Calculated properties

Crystal & Case & Method & Remark & Charge state stable throughout the band gap of amorphous InGaZnO$_{4}$ [e] \\
\hline
an O vacancy with added F near the interface of amorphous SiO2 on amorphous InGaZnO4 & 3.3 Å into the amorphous InGaZnO4 from interface 1 & HISS & one site in one model; shallow levels aren't counted & 1 \\
interstitial H atom in the vicinity of the a-Al$_{2}$O$_{3}$/a-InGaZnO$_{4}$ interface & 4.7 Å into the amorphous InGaZnO4 from interface 1, bonded to 1 O at charge +1, bonded to 1 In + 1 Zn at charge -1 & HSE & one site in one model; shallow levels aren't counted; includes a wider rearrangement of the stack & 1 \\